Calculated properties

compound & system & theory & remark & result \\
\hline
Ge(100)-(2×1), with one H on each dimer atom & C atom (in C4H10AlO; bonded to H, O and 2 C) of the adsorbed product of the step Ge-H* + AlMe2(OiPr) → Ge-AlMe(OiPr)* + CH4, coverage 0.78 per nm² & PBEsol ΔSCF on r2SCAN+rVV10 geometries & its lab check passed, but had no case like this; the product may have lower forms & binding energy E$_b$ of the carbon 1s level with respect to the vacuum level of the surface without adsorbates (calibrated to one measured line) 290.84 eV \\
hydroxylated m-HfO$_2$($\bar{1}$11) with terminal and bridging OH coverages of 2.3 and 2.3 nm⁻² & surface O atom (bonded to 3 Hf, and to N of the adsorbate; 1.2 Å below the adsorbate-free surface's top heavy atom) beside intact adsorbed NH, surface coverage 0.76 nm⁻² & r2SCAN ΔSCF on r2SCAN+rVV10 geometries & its lab check passed, but had no case like this & binding energy E$_b$ of the oxygen 1s level with respect to the vacuum level of the surface without adsorbates (calibrated to one measured line) 537.15 eV; O 1s CLS relative to the substrate component 1.95 eV; initial-state term of ΔE$_B$(O 1s) relative to the substrate line 1.61 eV; final-state (screening) contribution to the O 1s binding energy shift from the substrate line 0.34 eV \\
OH adsorbed on graphite(0001) & coverage 0.77 per nm², intact & r2SCAN+rVV10 & not checked against measurements & adsorption energy (negative if bound) -0.59 eV \\
reaction CoCp(CO)2* → CoCp(CO)* + CO* on Co/Si-terminated CoSi2(110) & - & rev-vdW-DF2 & this method missed its lab check; it probably has a faster way to split & transition-state energy relative to the adsorbed reactant 0.38 eV; transition-state level on the energy profile, with the gas-phase reactant as zero -1.43 eV \\
In$_2$O$_3$ (amorphous) & In atom (with a share of the trapped electrons; neighbours O at 2.15, 2.18, 2.19 and 2.32 Å; nearest metal In at 2.88 Å; 2.01 Å from the defect) at an O vacancy (charge 0; the missing O was bonded to 3 In; nearest metals In at 1.8 Å, In at 2.0 Å, In at 2.6 Å, In at 3.5 Å and In at 3.8 Å) & r2SCAN meta-GGA & a learned potential made the glass; the structure isn't a minimum in HSE06 & n$_s$(defect) − n$_s$(no defect) within the same atom's sphere 0.09 \\
reaction Ni(dmap)2* → Ni(CH3N(CH3)CH2C(CH3)O)(dmap)* + H* on Al/Ni-terminated NiAl(110) precovered with 4.9 Al(CH3) per nm² & 1.64 nm² cell, dmap: 1-dimethylamino-2-propoxide & harmonic transition-state theory on rev-vdW-DF2 & this method missed its lab check on clean surfaces' barriers; the barrier may be too high, as the path starts above the reactants' lowest state; any barrier to entering the layer is left out & log10 of the unblocked reaction probability per gas-surface encounter at 300 °C (no blocking by the layer) -4.9 \\
conversion of HF and Si(OH)$_3$(SiH$_2$F) to SiH$_3$F and SiF(OH)$_3$ in an aqueous medium & purely implicit solvation in pure water, undissociated molecules at 1 M & PBE0-D3(BJ)/SMD//B3LYP-D4 & checked against only a few measurements; the continuum hydrates HF too weakly & Gibbs free energy change for the reaction at 25 °C -150.7 kJ/mol \\
amorphous oxide of In and Zn in the atomic ratio 1:2 & O atom (bonded to 4 Zn; 3.99 Å from the defect) at an O vacancy holding one H (charge +1; as H on metal; the missing O was bonded to 3 Zn; nearest metals Zn at 1.7 Å, Zn at 1.8 Å, Zn at 2.7 Å, Zn at 2.9 Å and Zn at 3.2 Å) & LAK on r2SCAN geometries & such values missed their lab check; a learned potential made the glass & oxygen-17 quadrupolar coupling C_Q 1.70 MHz \\
clean InAs(001)-(2×4)β2 & reaction AsH3(g) → AsH2* + H* (dissociative adsorption; AsH2 goes to the In atom and H to the As atom) at a threefold atom at the trench's edge and the dimer atom that it bears (bare In and bare As), surface supercell of 2.96 nm² & r2SCAN+rVV10 & - & r(As-In), bond formed, in the product geometry 2.62 Å; r(H-As), bond formed, in the product geometry 1.51 Å \\
amorphous SiO2 with 4.1 OH per nm² & band of the Si-O stretch of OH bonded to Hf and Si (mixed with the torsion of OH bonded to Si; 2 modes per cell) at the reacting site before the step O-H* + O-Hf(OH)3* → (O)2Hf(OH)2* + H2O (earlier: HfCl4 binds at O-H and loses Cl as HCl, then H2O replaces the grafted group's Cl with OH, releasing HCl (three times)), 1.5 nm² cell & r2SCAN+rVV10 & such values missed their lab check in r2SCAN+rVV10; one small patch, and a learned potential made the glass & intensity-weighted centroid of the harmonic frequencies 915 1/cm; vibrational wavenumber in the harmonic approximation with hydrogen exchanged for deuterium 837 1/cm \\
the gas-phase ligand exchange WHF5 + SiH4 → WH2F4 + SiH3F & - & PBE0-D3(BJ)//ωB97X-D3(BJ) & not checked against measurements & activation enthalpy at 298 K relative to the separated reactants on the singlet surface 20.5 kJ/mol \\
the gas-phase protolysis AlCl3 + PH3 → Al(PH2)Cl2 + HCl & - & PW6B95-D3(BJ)//ωB97X-D3(BJ) & - & enthalpy of reaction at 298 K 97.7 kJ/mol \\
non-polar orthorhombic (Pbcn) Hf0.75Zr0.25O2 with Ca on 3.12% of the cation sites and compensating vacancies on 1.56% of the O sites & stress-free, one quasi-random Hf23Zr8CaO63 cell & DFT (PBEsol) & not checked against measurements & energy relative to the polar o-phase (Pca2_1) 90.7 meV per formula unit \\
SiF$_2$N(CH$_3$)$_2$* dissociation to N(CH$_3$)$_2$* and SiF$_2$* on the mixed Ni/Si termination of NiSi(010) (b < a < c setting) & - & r2SCAN+rVV10//rev-vdW-DF2 & the same calculation in rev-vdW-DF2 missed its lab check & transition-state energy relative to the adsorbed reactant 0.62 eV \\
amorphous oxide of In and Zn in the atomic ratio 1:5 & O atom (bonded to 4 Zn at 1.98 to 2.15 Å), defect-free quenched configuration #3 & r2SCAN with semicore states & such values missed their lab check; a learned potential made the glass & oxygen-17 quadrupolar coupling C_Q -2.28 MHz \\
In-Ga-Zn oxide (amorphous, 1:3:6 metal atomic ratio) & O atom (bonded to 1 Ga and 2 Zn at 1.85 to 1.92 Å) (the higher in coupling of 2 such), defect-free quenched configuration #6 & LAK on r2SCAN geometries & such values missed their lab check; a learned potential made the glass & oxygen-17 quadrupolar coupling C_Q 5.19 MHz \\